{"compound": "tetragonal ZrSiN2", "space_group": "No. 123", "method": "PET-MAD-S 1.6 (machine-learned potential)", "lowest optical-branch frequency at the BZ center (negative for an imaginary mode) [cm^-1]": -448.7}
{"compound": "cubic IrAgO3", "space_group": "No. 227", "method": "MACE-MPA-0 (machine-learned potential)", "lowest optical-branch frequency at the BZ center (negative for an imaginary mode) [cm^-1]": -43.31}
{"compound": "monoclinic AlGaO3", "space_group": "No. 8", "method": "MACE-MPA-0+D3(BJ) (machine-learned potential)", "lowest optical-branch frequency at the BZ center (negative for an imaginary mode) [cm^-1]": 121.7}
{"compound": "WAsBr", "system": "sheet, +0.5% biaxial strain in its plane", "method": "r2SCAN meta-GGA", "lowest optical-branch frequency at the BZ center (negative for an imaginary mode) [cm^-1]": 137.9}
{"compound": "tetragonal Zn2SiO4", "space_group": "No. 139", "method": "rigid-ion Morse (force field)", "lowest optical-branch frequency at the BZ center (negative for an imaginary mode) [cm^-1]": -143.9}
{"compound": "GeSi5", "space_group": "P3m1", "system": "at 4 GPa", "method": "Tersoff (force field)", "lowest optical-branch frequency at the BZ center (negative for an imaginary mode) [cm^-1]": 63.47}
{"compound": "Ga2PAs", "space_group": "Pm", "method": "PET-OMat-S (machine-learned potential)", "lowest optical-branch frequency at the BZ center (negative for an imaginary mode) [cm^-1]": 55.55}
{"compound": "monoclinic La4LiGaO8", "space_group": "No. 12", "method": "SevenNet-0+D3(BJ) (machine-learned potential)", "lowest optical-branch frequency at the BZ center (negative for an imaginary mode) [cm^-1]": 29.81}
{"compound": "monoclinic RuNiSi2", "space_group": "No. 4", "system": "(100) biaxial strain, ε = +0.8%", "method": "DFT-LDA", "lowest optical-branch frequency at the BZ center (negative for an imaginary mode) [cm^-1]": 142.8}
{"compound": "trigonal WMoN2", "space_group": "No. 164", "method": "MACE-MPA-0 (machine-learned potential)", "lowest optical-branch frequency at the BZ center (negative for an imaginary mode) [cm^-1]": 130.5}
{"compound": "tetragonal CdZnTe2", "space_group": "No. 115", "system": "(110) biaxial strain, ε = -1.2%", "method": "PET-OMat-S (machine-learned potential)", "lowest optical-branch frequency at the BZ center (negative for an imaginary mode) [cm^-1]": 42.54}
{"compound": "Mg3FeB8", "space_group": "Cmmm", "method": "PET-OMat-S (machine-learned potential)", "lowest optical-branch frequency at the BZ center (negative for an imaginary mode) [cm^-1]": 174.4}